DFT results

the reaction Ru(dmbd)(CO)3* → Ru(CH3C(CH)C(CH2)CH3)(CO)3* + H* on Ru(0001) precovered with 7.5 H per nm² (1.59 nm² cell, dmbd: 2,3-dimethylbutadiene) was studied in rev-vdW-DF2 (remark: DFT didn't follow the whole path), where its C-H distance in the transition state (breaking bond) equals 1.60 Å, its magnitude of the transition state's imaginary frequency (rigid slab) equals 856 cm-1, its net Bader charge on the adsorbate in the transition state equals -1.22 e and its zero-point correction to the forward barrier equals -0.24 eV.